Q: What does hybrid DFT (HSE06) give for the Sc-vacancy pair (ScAl–VN) in AlN (aluminum nitride) (charge +2, spin 1/2, about Cs symmetry, nucleus: Al with 3 N at 1.82 to 1.84 Å, 3.25 Å from the atom with the most spin, mean of 2 alike) (remark: the isotropic part lacks core polarization)?
A: The isotropic ²⁷Al hyperfine coupling a is 44.7 MHz and the axial ²⁷Al hyperfine coupling b (A∥ = a + 2b) is 12.7 MHz.